Calculated properties

At the r2SCAN meta-GGA level, orthorhombic SiN (silicon mononitride) (space group Pbca) shows a density ρ of 2.96 g/cm3, an energy above the lowest-energy combination of other phases of 155 meV atom⁻¹ and a cohesion energy of 5.70 eV/atom. Measurements on SiN (phase not stated) find a density of 3.17 g/cm³ (silicocyanogen, (Si2N2)x).

According to r2SCAN meta-GGA, tetragonal Hf2Lu2Ba5O11F2 (space group I4/mmm) has a density ρ of 7.57 g/cm3 and a cohesion energy of 6.56 eV/atom.

At the r2SCAN meta-GGA level, tetragonal Co2ZrSi2 (space group P4/nmm) shows a density ρ of 6.63 g/cm3, an energy above the lowest-energy combination of other phases of 53 meV atom⁻¹, a cohesion energy of 5.59 eV/atom and a Fermi-level density of states of 0.52 per eV per atom.

At the r2SCAN meta-GGA level, tetragonal Zn6Pt8Te (space group P4/mmm) shows a density ρ of 14.99 g/cm3, an energy above the lowest-energy combination of other phases of 62 meV atom⁻¹, a cohesion energy of 4.27 eV/atom and a Fermi-level density of states of 0.26 per eV per atom.